Calculated properties

[DFT (LDA)] Fe3As (space group P63/mmc, hexagonal), (0001) facet, 10.5 Å film: DOS near EF (about ±0.2 eV) = 1.060 states/eV per atom, spin polarisation of the electronic states near the Fermi level = -26.16 %, highest spin moment of any atom = 2.433 Bohr magnetons
[DFT-PBEsol] SnCr4S8 (space group F-43m, cubic), (001) facet, 10.0 Å film: DOS near EF (about ±0.2 eV) = 0.307 states/eV per atom, spin polarisation of the electronic states near the Fermi level = 63.66 %, highest spin moment of any atom = 2.650 Bohr magnetons
[HSE03] Sc3Sb2Te, (010) film, about 12 Å thick ({110} on the underlying cubic axes), with Bi for the outermost Sb: DOS near EF (about ±0.2 eV) = 0.542 states/eV per atom
[EV93] RuTiZr2N4 (space group P21/m, monoclinic), (010) facet, 8.0 Å film: DOS near EF (about ±0.2 eV) = 0.361 states/eV per atom
[HISS] TaWO4 (space group Cm), sheet, 2 layers: DOS near EF (about ±0.2 eV) = 0.126 states/eV per atom
[DFT-HSE06] HfTi4N5 (space group I4/mmm), (110) surface, 6.4 Å film: DOS near EF (about ±0.2 eV) = 0.314 states/eV per atom
[DFT-HSE06] Pd5Au (space group C2/m), (100) surface, 11.3 Å film: DOS near EF (about ±0.2 eV) = 1.211 states/eV per atom
[DFT-r2SCAN] Zn3Pd8P2 (space group Cmmm, orthorhombic), (010) facet, 12.7 Å film: DOS near EF (about ±0.2 eV) = 0.234 states/eV per atom
[TM] Ru2CaC2 (space group I4/mmm, tetragonal): DOS near EF (about ±0.2 eV) = 0.382 states/eV per atom
[N12] Ga2InAuLa (space group Imm2, orthorhombic), (100) facet, 4.3 Å film: DOS near EF (about ±0.2 eV) = 0.724 states/eV per atom
[HSE12s] Mg2B (space group C2/m, monoclinic), (010) facet, 9.4 Å film (remark: doubtful): DOS near EF (about ±0.2 eV) = 0.296 states/eV per atom
[DFT-r2SCAN] HfTaSi (space group P4/nmm): DOS near EF (about ±0.2 eV) = 0.371 states/eV per atom
[DFT-HSE06] AlTaTiN (space group P-6m2, hexagonal), (11-20) facet, 6.0 Å film: DOS near EF (about ±0.2 eV) = 0.425 states/eV per atom
[r2SCAN+rVV10] Ga2Pt2Ca (space group I4/mmm, tetragonal), (100) facet, 6.1 Å film (remark: doubtful): DOS near EF (about ±0.2 eV) = 0.350 states/eV per atom
[optPBE-vdW] SnInAg (space group P2/m, monoclinic) (remark: doubtful): DOS near EF (about ±0.2 eV) = 0.432 states/eV per atom
[DFT-HSE06] VAg2BaS4 (space group I222, orthorhombic), (010) facet, 10.5 Å film (remark: doubtful: the run may have ended in a false, metastable or unconverged electronic or spin state): DOS near EF (about ±0.2 eV) = 0.119 states/eV per atom, highest spin moment of any atom = 1.725 Bohr magnetons
[DFT-r2SCAN] Ga3MnY2 (space group P63/mmc, hexagonal), (10-10) facet, 4.8 Å film (remark: doubtful): DOS near EF (about ±0.2 eV) = 0.428 states/eV per atom
[N12] AlPdCaSi2 (space group I-4m2, tetragonal): DOS near EF (about ±0.2 eV) = 0.212 states/eV per atom
[DFT-HSE06] Al5CuY3, film, in (10-10) orientation,, about 12 Å thick (on the ordered crystal's own axes): DOS near EF (about ±0.2 eV) = 0.327 states/eV per atom
[DFT-HSE06] AgMg2BaSi (space group I4mm, tetragonal), (100) facet, 4.5 Å film: DOS near EF (about ±0.2 eV) = 0.398 states/eV per atom
[DFT-HSE06] WMo (space group P4/nmm): DOS near EF (about ±0.2 eV) = 0.399 states/eV per atom
[vdW-DF3-opt1] NbTa2CN2 (space group P3m1, trigonal), (11-20) facet, 8.9 Å film: DOS near EF (about ±0.2 eV) = 0.487 states/eV per atom
[DFT-HSE06] NiPtSb4 (space group P2/m, monoclinic), (110) facet, 9.5 Å film: DOS near EF (about ±0.2 eV) = 0.220 states/eV per atom
[DFT-PBEsol] Sc2Y2CSb2 (space group I4/mmm, tetragonal): DOS near EF (about ±0.2 eV) = 0.907 states/eV per atom, VRH shear modulus G = 48.31 GPa, Hill-averaged Young's modulus = 122.2 GPa, C11 = 175.6 GPa, C12 = 43.00 GPa, C13 = 41.57 GPa